Computed values

Formula & Space group & Theory & Result & measured \\
\hline
Ag1 Ni1 Ru1 Ta1 & Pmmm & DFT (r2SCAN) & crystallographic density Dx 12.94 g/cm^3; average nearest-neighbor distance ⟨dNN⟩ 2.621 angstrom; cell parameter a 3.541 angstrom; cell length b 3.865 angstrom; lattice constant c 4.207 angstrom; ⟨d⟩ from the Ag site to its 12 NNs 2.742 angstrom & - \\
Li1 Sc1 Zn1 Zr1 & P4mm & DFT (r2SCAN) & crystallographic density Dx 4.474 g/cm^3; average nearest-neighbor distance ⟨dNN⟩ 2.889 angstrom; cell parameter a 3.290 angstrom; lattice constant c 7.150 angstrom; ⟨d⟩ from the Li site to its 14 NNs 3.168 angstrom & - \\
Co4 Cu1 Lu5 & P4/mmm & DFT (r2SCAN) & crystallographic density Dx 10.92 g/cm^3; average nearest-neighbor distance ⟨dNN⟩ 2.829 angstrom; cell parameter a 3.300 angstrom; lattice constant c 16.40 angstrom; mean distance between the Lu site and its first-shell neighbors 2.939 angstrom & - \\
Nb2TiMo & Cmm2 & DFT (r2SCAN) & crystallographic density Dx 8.032 g/cm^3; average nearest-neighbor distance ⟨dNN⟩ 2.716 angstrom; cell parameter a 3.242 angstrom; cell length b 4.662 angstrom; lattice constant c 9.017 angstrom; ⟨d⟩ from the Ti site to its 14 NNs 2.983 angstrom & - \\
ordered AgScS0.5Se1.5 & C2 & hybrid DFT (HSE06) & crystallographic density Dx 4.413 g/cm^3; average nearest-neighbor distance ⟨dNN⟩ 2.526 angstrom; cell parameter a 13.40 angstrom; cell length b 5.989 angstrom; lattice constant c 6.023 angstrom; β (conventional cell) 116.5 ° & - \\
ordered Sr0.75Ca0.25Br2 & I4/mmm & hybrid DFT (HSE06) & crystallographic density Dx 3.942 g/cm^3; average nearest-neighbor distance ⟨dNN⟩ 3.149 angstrom; cell parameter a 7.350 angstrom; lattice constant c 14.70 angstrom; ⟨d⟩ from the Br site to its 10 NNs 3.478 angstrom & - \\
ordered Au2AgZn0.5Cd0.5 & I4/mmm & DFT (r2SCAN) & crystallographic density Dx 14.17 g/cm^3; average nearest-neighbor distance ⟨dNN⟩ 2.854 angstrom; cell parameter a 4.199 angstrom; lattice constant c 15.71 angstrom; mean interatomic distance between zinc and its 12 nearest neighbouring atoms 2.879 angstrom; mean interatomic distance between cadmium and its 12 nearest neighbouring atoms 2.879 angstrom & - \\
Mg2Hg2Se3Te & P3m1 & DFT (r2SCAN) & crystallographic density Dx 5.707 g/cm^3; average nearest-neighbor distance ⟨dNN⟩ 2.636 angstrom; cell parameter a 4.383 angstrom; lattice constant c 14.24 angstrom; ⟨d⟩ from the Mg site to its 4 NNs 2.660 angstrom & - \\
N3 V1 Zn2 & Cmc21 & DFT (r2SCAN) & crystallographic density Dx 5.403 g/cm^3; average nearest-neighbor distance ⟨dNN⟩ 1.864 angstrom; cell parameter a 9.475 angstrom; cell length b 5.555 angstrom; lattice constant c 5.225 angstrom; ⟨d⟩ from the V site to its 4 NNs 1.818 angstrom & - \\
Hf1 La1 Mg6 & P4/mmm & DFT (r2SCAN) & crystallographic density Dx 4.010 g/cm^3; average nearest-neighbor distance ⟨dNN⟩ 3.098 angstrom; cell parameter a 5.151 angstrom; lattice constant c 7.228 angstrom; ⟨d⟩ from the Hf site to its 8 NNs 3.046 angstrom & - \\
As1 Rb1 Sn1 & P3m1 & DFT (r2SCAN) & crystallographic density Dx 4.556 g/cm^3; average nearest-neighbor distance ⟨dNN⟩ 2.969 angstrom; cell parameter a 4.179 angstrom; lattice constant c 6.726 angstrom; ⟨d⟩ from the Rb site to its 3 NNs 3.420 angstrom & - \\
barium zirconate & Cmmm & DFT (r2SCAN) & crystallographic density Dx 6.018 g/cm^3; average nearest-neighbor distance ⟨dNN⟩ 2.211 angstrom; cell parameter a 5.937 angstrom; cell length b 12.43 angstrom; lattice constant c 4.135 angstrom; ⟨d⟩ from the O site to its 2 NNs 2.107 angstrom & BaZrO3 (cubic perovskite, Pm-3m): density 6.23 g/cm³ (theoretical density) \\